Computed values

hydroxylated α-Al2O3(0001) surface with 15.3 bridging OH groups per nm², Al atom (in C3H9Al, which has no bond to the surface; bonded to 3 C) of the adsorbed product of the step O-SiMe3* + Al2Me6 → O-Al2Me5* + SiMe4 (earlier: SiMe3(NMe2) binds at O-H and loses NMe2 as HNMe2), coverage 0.73 per nm² / r²SCAN+rVV10 (remark: the product may have lower forms) / shortest Al–C bond length: 1.96 Å / longest Al–C bond length: 1.98 Å / vertical offset Δz from the highest non-H atom of the pre-adsorption surface: 3.9 Å